Compound  Case  Theory  Remark  Change in ionization potential relative to the bare film (from the bulk VBM, averaged over both surfaces) [eV]
a free-standing (110) film of 8 cation layers cut from polar orthorhombic (Pca21) HfO2  polar axis c, with 2 H2O taken up on each face per 36 Å² cell  one-shot HSE06 on r2SCAN+rVV10 orbitals and geometries  not checked against measurements; sensitive to the arrangement of H  0.53
unsupported 8-cation-layer ZrO$_2$ (112) slab cleaved from the tetragonal P42/nmc phase  indexed on a 3.6 × 3.6 × 5.2 Å cell, with 3 H2O taken up on each face per 37 Å² cell  one-shot HSE06 on r2SCAN+rVV10 orbitals and geometries  not checked against measurements; it may have no barrier to the lower form; some molecules are loosely bound and turn easily; sensitive to the arrangement of H; only metastable  0.98